Simulation summary

Mn2Zn5, (001) film, about 10 Å thick ({11-23} on the underlying hexagonal axes), with Cr for the outermost Mn by r²SCAN -> work function 3.91 eV